First-principles data

Q: What does LDA give for a slab cut parallel to the (010) plane of BaMgF4 (~7 Å thick, outermost F replaced by Cl)?
A: The CBM depth below vacuum is 3.42 eV.

Task: estimate the r2SCAN result for the (110) surface of RbKCdO2 (I4mm, no. 107) (film 5.6 angstroms in thickness).
Answer: CBM depth below vacuum 1.79 eV

Q: What does MGGAC give for a 2D slab of RhTeBr (P3m1, no. 156) (2-layer stack) (remark: doubtful)?
A: The CBM depth below vacuum is 4.21 eV.

Q: What does HSE06 give for a slab cut parallel to the (11-20) plane of InAl2NAs2 (roughly 8 angstroms thick, using the ordered phase's crystallographic axes)?
A: The CBM depth below vacuum is 4.10 eV.

Q: What does r2SCAN+D3(BJ)-ATM give for a 2D slab of ZrS3 (P21/m, no. 11) (1 ML)?
A: The CBM depth below vacuum is 4.79 eV.

Q: What does HSE06 give for the (110) surface of Ba3Sc2Bi4 (C2/m, no. 12) (film 13.8 angstroms in thickness)?
A: The CBM depth below vacuum is 2.70 eV.

Task: estimate the SG4 result for the (100) surface of ordered AgTe0.5S0.5 (Cmc21, no. 36) (film 4.4 angstroms in thickness).
Answer: CBM depth below vacuum 3.59 eV

Task: estimate the PBEsol result for the (010) surface of KAuCdS2 (P2/c, no. 13) (film 10.7 angstroms in thickness).
Answer: CBM depth below vacuum 2.85 eV

Task: estimate the TASK result for the (100) surface of KNa2P (Pmmn, no. 59) (film 4.9 angstroms in thickness).
Answer: CBM depth below vacuum 0.87 eV

Task: estimate the HSE06 result for the (11-20) surface of SrCaNF (R3m, no. 160) (film 10.8 angstroms in thickness).
Answer: CBM depth below vacuum 1.45 eV

Task: estimate the HSE12s result for the (010) surface of HgTl2SnI4 (C2/m, no. 12) (film 11.6 angstroms in thickness).
Answer: CBM depth below vacuum 3.45 eV

Task: estimate the HSE06 result for a slab cut parallel to the (11-20) plane of SrGeF (roughly 8 angstroms thick, using the ordered phase's crystallographic axes).
Answer: CBM depth below vacuum 2.75 eV